DFT results

| Crystal | Symmetry | Method | Result |
|---|---|---|---|
| Ca4AuGa3 | #25 | r²SCAN | bulk modulus B 42 GPa |
| Y3Rh2Sn | #123 | r²SCAN | calculated bandgap 0.0 eV |
| NiRh4Zn2Ge | #123 | r²SCAN | volume 13 Å3/atom |
| SnBiAs2 | #166 | r2SCAN+rVV10 | volume 25 Å3/atom |